PBEsol gives a Ga2PAs(0001) slab (No. 166) (13.0 Å film) a γ_surf of 1.39 J/m^2.
PBEsol gives a Rb3RhH6(110) slab (No. 225) (9.1 Å film) a γ_surf of 0.38 J/m^2.
r²SCAN-L predicts that a Mg3ZnAl(110) slab (No. 12) (16.7 Å film) (remark: doubtful: it includes the strain energy of another functional's geometry) has a γ_surf of 0.75 J/m^2.
PET-MAD-S 1.6 (machine-learned potential) predicts that a Cd6S5Te(100) slab (No. 5) (12.6 Å film) has a γ_surf of 0.45 J/m^2.